First-principles data

HSEsol gives a two-dimensional crystal of manganous iodide (P$\bar{3}$m1) (number of layers: 2) (remark: not the ground state) a maximum site-projected spin moment of 4.517 μB.

PBE gives the (001) surface of Na4IrO4 (I4/m) (7.1 Å film) (remark: doubtful) a maximum site-projected spin moment of 1.658 μB, an electronic DOS in a window of about ±0.2 eV centered on the Fermi energy of 0.596 states/eV per atom and a spin polarization around the Fermi energy of 5.76 %.

r2SCAN predicts that the (10$\bar{1}$0) surface of EuIn$_{2}$Bi$_{2}$ (P$\bar{3}$m1) (13.9 Å slab) has a maximum site-projected spin moment of 6.924 μB.

r2SCAN predicts that beta-copper(II) diphosphate has a maximum site-projected spin moment of 0.726 μB.

revPBE+D3 gives a neutral Ga vacancy in GaAlN2 (P3m1) (36-atom cell) a maximum site-projected spin moment of 0.220 μB.

r2SCAN gives half-Heusler DyNiSb a maximum site-projected spin moment of 4.809 μB.

PBE predicts that a neutral Se monovacancy in a sheet of hafnium(IV) selenide (in-plane strain ε$_{xx}$ = ε$_{yy}$ = +1%, 36 atoms per cell) has a maximum site-projected spin moment of 0.000 μB.

LDA gives the (110) surface of MnNiO2 (P4/mmm) (6.5 Å film) (remark: not the ground state) a maximum site-projected spin moment of 4.324 μB.